Computed values

When Al2(C8H22N2)(PO4)2F2 (P-1) is calculated with HSE06, the calculated smallest direct band-gap energy Eg,dir is 7.64 eV.
We ran linear response in r2SCAN on Ru4Rh5 (R-3m) (spin-orbit: if heavy) and found that its electron-phonon mass enhancement parameter λ is 0.45.
We ran the Boltzmann equation for a metal (on r2SCAN's electron-phonon coupling, with PBEsol's spin-orbit correction) on LaGeBi (Cmcm) and found that its electron mean free path λ at 300 K (r2SCAN, with any SOC correction) is 8.0 nm, its ρph(300 K) from r2SCAN with any SOC correction is 34.23 μΩ-cm, its ρ(300 K) for 8 nm × 8 nm wire (r2SCAN, SOC-corrected where applicable) is 45.1 μΩ-cm, its r2SCAN Drude scattering time τ of electrons at 300 K, including any SOC correction is 10.9 fs, its ρ_max/ρ_min over crystal directions is 6.75 and its electron-phonon resistivity at 300 K along the direction of highest conductivity is 22.09 μΩ-cm.
When Ti3PtN (Cmcm) is calculated with r2SCAN, the E_f is -1.32 eV per atom.
When K2HgSnTe4 (I-42m) is calculated with HSEsol, the E_f is -0.67 eV per atom.
We ran r2SCAN on Mg2HgZn2Se5 (I-4m2) and found that its highest principal lattice thermal conductivity (LTC) at 300 K from an r2SCAN phonon BTE calculation is 3.39 W/m·K.
We ran r2SCAN on ZnInGeAs3 (I-42d) and found that its volume is 24.5 Å³ per atom.
When TiMoN2 (Pmmn) is calculated with HSE06, the net spin moment is 0.00 μB/atom.
When YAuZn11 (C2/m) is calculated with linear response in r2SCAN, the EPC constant λ calculated with r2SCAN is 0.45.
We ran r2SCAN+rVV10 on Pb3TiO5 (P21) and found that its E_f is -1.96 eV per atom.
When the DyPt8P2(0 0 1) surface (C2/m) is calculated with r2SCAN, the WF is 5.19 eV.
We ran r2SCAN on Mn2Fe3 (C2/c) and found that its density ρ is 6.94 g/cm³, its formation energy ΔEcp relative to the most competing phases is 175 meV atom⁻¹, its atomisation energy per atom is 3.92 eV per atom and its density of states at the Fermi energy is 0.56 per eV per atom.
When the Tb2OSeF2(10-10) surface (P6_3/m) is calculated with r2SCAN, the surface energy γ is 0.77 J/m².
We ran r2SCAN on the Ti3SnO8(0 2 1) surface (P2) and found that its surface energy γ is 1.29 J/m².
We ran r2SCAN on the (2-1-12) surface of murchisite (Cr5S6) (P-31c) and found that its surface energy γ is 0.75 J/m².
When Nb3N2 (R-3c) is calculated with r2SCAN+rVV10, the E_f is -1.20 eV per atom.